First-principles data

formula; case; functional; remark; result
amorphous oxide with a metal composition of In:Ga:Zn = 1:2:1; "O atom (bonded to 1 In and 2 Ga; 3.53 Å from the defect) at interstitial H (charge +1; as a hydroxyl; nearest metals Ga at 2.4 Å, Zn at 2.7 Å, In at 2.7 Å, Ga at 2.8 Å and In at 3.0 Å)"; r²SCAN; "such values missed their lab check; a learned potential made the glass"; "¹⁷O quadrupolar coupling constant C_Q 5.65 MHz; asymmetry parameter of the nuclear quadrupole interaction 0.39"
amorphous phase of InGaZnO4 (270 K/ps quench); "O atom (bonded to 2 In, 1 Ga and 1 Zn; to 2 In and 1 Ga without the defect; 3.28 Å from the defect) at an O vacancy holding two H (charge +2; as one H on metal and a hydroxyl; the missing O was bonded to 3 Zn; nearest metals Zn at 1.8 Å, Zn at 2.2 Å, Zn at 2.5 Å, Zn at 3.2 Å and In at 3.7 Å)"; r²SCAN; "such values missed their lab check; a learned potential made the glass"; "¹⁷O quadrupolar coupling constant C_Q 3.07 MHz; asymmetry parameter of the nuclear quadrupole interaction 0.80"
amorphous In-Zn oxide (In:Zn = 5:1); "O atom (bonded to 2 In and 1 Zn; to 3 In and 1 Zn without the defect; 2.20 Å from the defect) at interstitial H (charge -1; as a hydroxyl; nearest metals Zn at 2.4 Å, Zn at 2.5 Å, In at 2.7 Å, In at 2.7 Å and In at 3.5 Å)"; LAK on r2SCAN geometries; "such values missed their lab check; a learned potential made the glass; it may ionize in a larger cell; metals trap two of the electrons, and in HSE06 such forms are almost never as stable as charge +1; includes a lasting rearrangement of the glass"; ¹⁷O quadrupolar coupling constant C_Q -3.50 MHz
amorphous In-Zn-O with In:Zn = 2:1; "O atom (bonded to 4 In; 1.73 Å from the defect) at interstitial H (charge -1; as a hydroxyl; nearest metals In at 2.3 Å, Zn at 2.3 Å, In at 2.4 Å, In at 2.5 Å and In at 2.9 Å)"; LAK on r2SCAN geometries; "such values missed their lab check; a learned potential made the glass; it may ionize in a larger cell; metals trap two of the electrons, and in HSE06 such forms are almost never as stable as charge +1; includes a lasting rearrangement of the glass"; ¹⁷O quadrupolar coupling constant C_Q -1.79 MHz
amorphous oxide with a metal composition of In:Ga:Zn = 1:3:6; O atom (bonded to 1 Ga and 3 Zn at 1.84 to 2.20 Å), defect-free, quenched sample 2; LAK on r2SCAN geometries; "such values missed their lab check; a learned potential made the glass"; ¹⁷O quadrupolar coupling constant C_Q 3.16 MHz
amorphous oxide with a metal composition of In:Ga:Zn = 3:1:1; O atom (bonded to 2 In and 2 Zn at 1.99 to 2.19 Å), defect-free, quenched sample 4; LAK on r2SCAN geometries; "such values missed their lab check; a learned potential made the glass"; ¹⁷O quadrupolar coupling constant C_Q 1.94 MHz
amorphous oxide with a metal composition of In:Ga:Zn = 2:2:1; O atom (bonded to 1 In, 1 Ga and 1 Zn at 1.83 to 2.09 Å), defect-free, quenched sample 3; LAK on r2SCAN geometries; "such values missed their lab check; a learned potential made the glass"; ¹⁷O quadrupolar coupling constant C_Q 5.28 MHz
amorphous In-Ga-O with In:Ga = 1:1; "O atom (bonded to 3 Ga; 3.09 Å from the defect) at an O vacancy (charge 0; the missing O was bonded to 2 In and 1 Ga; nearest metals Ga at 1.7 Å, In at 1.9 Å, In at 2.0 Å, Ga at 3.7 Å and In at 3.7 Å)"; r²SCAN; "such values missed their lab check; a learned potential made the glass; the structure isn't a minimum in HSE06"; "¹⁷O quadrupolar coupling constant C_Q 6.38 MHz; asymmetry parameter of the nuclear quadrupole interaction 0.44"
amorphous oxide with a metal composition of In:Ga:Zn = 5:1:6; O atom (bonded to 2 In and 1 Zn at 1.91 to 2.09 Å), defect-free, quenched sample 2; r2SCAN with semicore states; "such values missed their lab check; a learned potential made the glass"; ¹⁷O quadrupolar coupling constant C_Q 3.66 MHz
amorphous In-Ga-Zn oxide (In:Ga:Zn = 2:1:1); "O atom (neighbours Ga at 1.83 Å (which has 4 O), Zn at 2.01 Å (4 O), In at 2.16 Å (6 O), In at 2.51 Å (6 O); 3.5 Å from the defect) at an O vacancy holding one H (charge -1; as H on metal; the missing O was bonded to 3 In and 1 Zn; nearest metals In at 2.0 Å, In at 2.1 Å, Zn at 2.3 Å, In at 2.5 Å and Zn at 3.3 Å)"; LAK on r2SCAN geometries; "such values missed their lab check; a learned potential made the glass; it may ionize in a larger cell; metals trap two of the electrons, and in HSE06 such forms are almost never as stable as charge +1; includes a lasting rearrangement of the glass; the sign means little, as η is near 1"; "¹⁷O quadrupolar coupling constant C_Q -3.58 MHz; asymmetry parameter of the nuclear quadrupole interaction 0.87"
amorphous oxide with a metal composition of In:Ga:Zn = 1:1:2; "O atom (neighbours Zn at 2.05 Å (which has 4 O), In at 2.18 Å (6 O), In at 2.21 Å (5 O), In at 2.29 Å (5 O); 2.87 Å from the defect) at an O vacancy holding one H (charge +1; as H on metal; the missing O was bonded to 1 In, 1 Ga and 2 Zn; nearest metals Zn at 1.9 Å, Ga at 1.9 Å, In at 2.2 Å, Zn at 2.4 Å and In at 3.4 Å)"; LAK on r2SCAN geometries; "such values missed their lab check; a learned potential made the glass"; "¹⁷O quadrupolar coupling constant C_Q -2.37 MHz; asymmetry parameter of the nuclear quadrupole interaction 0.83"
amorphous In-Zn-O with In:Zn = 1:5; "O atom (bonded to 4 Zn; to 5 Zn without the defect; 2.96 Å from the defect) at an O vacancy (charge 0; the missing O was bonded to 4 Zn; nearest metals Zn at 1.4 Å, Zn at 1.7 Å, Zn at 2.1 Å, Zn at 2.5 Å and Zn at 3.6 Å)"; HSE06 on r2SCAN geometries; "such values missed their lab check; a learned potential made the glass"; ¹⁷O quadrupolar coupling constant C_Q 1.65 MHz
amorphous oxide with a metal composition of In:Ga:Zn = 4:1:1; "O atom (bonded to 3 In; 2.73 Å from the defect) at an O vacancy holding two H (charge 0; as two H on metals; the missing O was bonded to 4 In; nearest metals In at 2.2 Å, In at 2.2 Å, In at 2.2 Å, In at 2.3 Å and In at 3.7 Å)"; r²SCAN; "such values missed their lab check; a learned potential made the glass; includes a lasting rearrangement of the glass"; "¹⁷O quadrupolar coupling constant C_Q 5.10 MHz; asymmetry parameter of the nuclear quadrupole interaction 0.56"
amorphous In-Zn oxide (In:Zn = 1:1); O atom (bonded to 1 In and 3 Zn at 1.95 to 2.48 Å), defect-free, quenched sample 4; r²SCAN; "such values missed their lab check; a learned potential made the glass; the sign means little, as η is near 1"; "¹⁷O quadrupolar coupling constant C_Q 4.19 MHz; asymmetry parameter of the nuclear quadrupole interaction 0.97"
amorphous oxide with a metal composition of In:Ga:Zn = 10:1:1; "O atom (bonded to 4 In; 3.49 Å from the defect) at an O vacancy (charge +2; the missing O was bonded to 3 In and 1 Zn; nearest metals Zn at 2.3 Å, In at 2.3 Å, In at 2.4 Å, In at 2.7 Å and Zn at 3.1 Å)"; HSE06 on r2SCAN geometries; "such values missed their lab check; a learned potential made the glass"; ¹⁷O quadrupolar coupling constant C_Q 0.84 MHz
amorphous oxide with a metal composition of In:Ga:Zn = 3:1:2; "O atom (bonded to 3 In and 1 Zn; 2.85 Å from the defect) at interstitial H (charge +1; as a hydroxyl; nearest metals Zn at 2.5 Å, Ga at 2.5 Å, In at 2.6 Å, In at 2.8 Å and In at 2.9 Å)"; HSE06 on r2SCAN geometries; "such values missed their lab check; a learned potential made the glass"; ¹⁷O quadrupolar coupling constant C_Q 1.66 MHz